DFT results

Crystal	Symmetry	Case	Theory	Remark	Result
beta-gallium oxide	C2/m, monoclinic	S_O–V_Ga, Ga site with 4 O neighbours at a mean 1.84 Å and O site with 3 Ga neighbours at a mean 1.87 Å, magnetic moment 0 μ_B at q = +3 and 1 μ_B at q = +2	DD-r2SCAN	it has rearranged away from the named sites; the same atoms are lower as another defect; one charge is never the lowest (negative U); one vibration describes it poorly; the host also self-traps holes; such values missed their lab check	luminescence band width at 0 K for capture of a hole by the defect with charge +2 0.53 eV
the gas-phase reaction MoH2Cp2 + SiF(OSiH3)3 → MoH2CpF + Si(OSiH3)3(cyclo[CHCHCHCHCH])	-	second reactant: a molecular model of a fluoride; surface modeled: silica	PBE0-D3(BJ)//ωB97X-D3(BJ)	not checked against measurements	enthalpy of reaction at 298 K 249.1 kJ mol⁻¹